A Hf-on-Zr substitution (11-fold site) in trigonal Bi2Zr6As in P31m, No. 157 (1 in every 18 substituted) was studied in LDA (remark: doubtful: it includes the strain energy of another functional's geometry), where its substitution energy equals 0.5 eV. Within BEEF-vdW, a neutral Au vacancy (next to 6 Ba and 1 Pd) in rhombohedral AgAu2PdBa6 in R3, No. 146 (30-atom cell, chemical potentials of the pure elements) (remark: doubtful: it includes the strain energy of another functional's geometry) is found to have a defect formation energy of 1.5 eV. Within r2SCAN, orthorhombic ruthenium monoboride (100) in Immm, No. 71 (thickness t = 4.3 Å) is found to have a mean distance to the nearest neighbour of 1.987 Å, a distance between the film's outermost nuclei of 2.698 Å and a shortest distance between two atoms of 1.834 Å. A Cu-on-Ni substitution in monoclinic Al4NiCo2Ru in C2, No. 5 (1 in every 4 substituted) was studied in vdW-DF2, where its density of states within about 0.4 eV of the Fermi level equals 0.396 states/eV per atom. A Mn-on-Cu substitution in tetragonal CuSr2 in I4/mcm, No. 140 (1 in every 8 substituted) was studied in PBEsol, where its substitution energy equals 1.3 eV. A sheet of InTaOBr4 in C2 (1 layer) was studied in HSEsol+SOC, where its ionization energy equals 6.6 eV. Within MACE-MPA-0 (machine-learned potential), a Fe-on-vanadium substitution in MAX-phase GaV2C (1 in every 16 substituted) is found to have a substitution energy of 1.6 eV. trigonal AlInSrGe2 (11-20) in P3m1, No. 156 (thickness t = 4.4 Å) was studied in HSE06, where its electron affinity equals 3.4 eV.